Computed values

| crystal | case | functional | remark | O-O bond length [Å] | highest harmonic wavenumber of the defect's atoms, with the host held [cm-1] | mean Bader charge of that O [e] |
|---|---|---|---|---|---|---|
| O2 as a molecular interstitial in an amorphous oxide with cation composition In:Ga = 3:1 | charge q = 0, triplet-state O2, no bonds from either O to metal cations | r2SCAN | a learned potential made the glass | 1.212 | 1521 | -0.08 |